First-principles data

Task: estimate the r2SCAN+D3(BJ) result for TiSeS [P3m1] (3/3 superlattice).
Answer: density 4.312 g/cm³, mean distance to the nearest neighbour 2.473 Å, lattice constant a 3.466 Å, lattice constant c 17.64 Å, mean distance from Se to its 3 nearest neighbours 2.540 Å and mean distance from S to its 3 nearest neighbours 2.423 Å

Q: What does DFT-PBE give for Ta₃Nb₃As₂P₄ [Pmm2] (2/2 superlattice)?
A: The density is 9.185 g/cm³, the mean distance to the nearest neighbour is 2.545 Å, the lattice constant a is 3.395 Å, the lattice constant b is 10.11 Å, the lattice constant c is 11.54 Å and the mean distance from Nb to its 6 nearest neighbours is 2.573 Å.